DFT results

r2SCAN+rVV10 gives tetragonal Bi<sub>2</sub>GaS<sub>4</sub> in P-4m2, #115 a net magnetic moment of 0.00 μB per atom. HSE06 gives Mg3BeS4 in I-42m (temperature: 300) a lattice thermal conductivity in its best direction at 300 K by the Boltzmann equation in HSE06 of 24.39 W/(m K), a mean lattice thermal conductivity with one isotope of each element at 300 K by the Boltzmann equation in HSE06 of 24.50 W/(m K), a share of the heat-carrying phonons' scattering that is by four-phonon collisions at 300 K by the Boltzmann equation in HSE06 of 7.6 %, a free path beyond which half of the heat is carried at 300 K by the Boltzmann equation in HSE06 of 87.5 nm, a lattice thermal conductivity along a at 300 K by the Boltzmann equation in HSE06 of 24.39 W/(m K) and a lattice thermal conductivity along b at 300 K by the Boltzmann equation in HSE06 of 24.39 W/(m K). Boltzmann equation in PET-OMat, on a structure that the potential relaxed and DFT didn't gives monoclinic KVO<sub>2</sub> in C2/m, #12 (temperature: 300) a share of the lattice thermal conductivity that is tunnelling between modes at 300 K by the Boltzmann equation in a learned potential of 4.29 %, a share of the heat-carrying phonons' scattering that is by four-phonon collisions at 300 K by the Boltzmann equation in a learned potential of 7.1 %, a free path beyond which half of the heat is carried at 300 K by the Boltzmann equation in a learned potential of 7.5 nm, a lattice thermal conductivity along a at 300 K by the Boltzmann equation in a learned potential of 7.90 W/(m K), a lattice thermal conductivity along b at 300 K by the Boltzmann equation in a learned potential of 7.56 W/(m K) and a lattice thermal conductivity along c at 300 K by the Boltzmann equation in a learned potential of 5.40 W/(m K). Boltzmann equation in r2SCAN gives In6MoO12 in R-3 a share of the lattice thermal conductivity that is tunnelling between modes at 300 K by the Boltzmann equation in r2SCAN of 34.13 %, a ratio of the best direction's lattice thermal conductivity to the worst's at 300 K by the Boltzmann equation in r2SCAN of 1.20, a lattice thermal conductivity in r2SCAN at 300 K in the worst direction of 2.10 W/(m K), a mean width of the phonons, as a share of their frequency, at 300 K by the Boltzmann equation in r2SCAN of 5.93 % and a mean lattice thermal conductivity at 300 K by the Boltzmann equation in r2SCAN of 2.21 W/(m K).